At the v2-sregTM level, a neutral B_{i} center in Ta-Al compound Ta5Al3 [Fmmm] (32-atom supercell) shows a density of states within about 0.4 eV of the Fermi energy of 0.492 states/eV per atom.
According to r2SCAN+rVV10, a neutral Vac_{Ca} center (site 2 of 2) in ordered Ca4Sb2.5P0.5 [I-4] (28-atom supercell) has a density of states within about 0.4 eV of the Fermi energy of 0.340 states/eV per atom.